Simulation summary

α-cristobalite SiO2(101) slab bearing 4.9 single silanols (≡Si-OH) per square nanometer of surface, band of the bend of OH bonded to Si (the lower in wavenumber of 2 such; 2 modes per cell) at the reacting site before the step O-Ru(C5H5)* + HCOOH → O-Ru(O2CH)* + CpH (earlier: RuCp2 binds at O-H and loses Cp as CpH), supercell cross-section 1.6 nm²
functional: DFT-PBEsol
remark: such values missed their lab check in r2SCAN+rVV10
harmonic wavenumber (intensity-weighted mean): 990 cm-1

(0001)-oriented β-Si3N4 with 6.0 NH2 and 6.0 NH surface species per nm², band of the N-H stretch of weakly hydrogen-bonded NH bonded to two Si (2 modes per cell) at the reacting site before the step Ru(chd)(CO)3 → Ru(chd)(CO)2* + CO (chd = 1,3-cyclohexadiene), supercell cross-section 1.5 nm²
functional: r2SCAN+rVV10
remark: such values missed their lab check in r2SCAN+rVV10
harmonic wavenumber (intensity-weighted mean): 3394 cm-1
harmonic wavenumber with D in place of H: 2479 cm-1

O/Mo(110) (2×1), 0.5 ML in threefold hollow sites, band of the bend of SH bonded to three Mo (the higher in wavenumber of 2 such; one mode per cell) at the reacting site after the step H2S → SH* + H* (H2S dissociates at a bond to H), supercell cross-section 1.1 nm²
functional: r2SCAN+rVV10
remark: such values missed their lab check in r2SCAN+rVV10; the product may have lower forms
harmonic wavenumber: 579 cm-1
harmonic wavenumber with D in place of H: 420 cm-1

hydroxylated monoclinic HfO2(-111), with 2.3 terminal OH and 2.3 bridging OH per nm², band of the bend of OH bonded to two Hf (mixed with the symmetric Hf-O stretch of OH bonded to two Hf; antisymmetric Hf-O stretch of O bonded to four Hf; the 7th highest in wavenumber of 7 such; one mode per cell) at the reacting site before the step O-H* + O-Hf(OH)3* → (O)2Hf(OH)2* + H2O (earlier: HfCl4 binds at O-H and loses Cl as HCl, then H2O replaces the grafted group's Cl with OH, releasing HCl (three times)), 1.3 nm² cell
functional: DFT-PBEsol
remark: such values missed their lab check in r2SCAN+rVV10; less sure, as it couples to atoms that were held
harmonic wavenumber: 403 cm-1